Computed values

* orthorhombic As$_4$In$_5$P in Imm2: PBEsol incompressibility 58 GPa
* tetragonal Ag$_2$Cu$_2$Rh$_3$ in I4mm: SevenNet-0 (machine-learned potential) incompressibility 141 GPa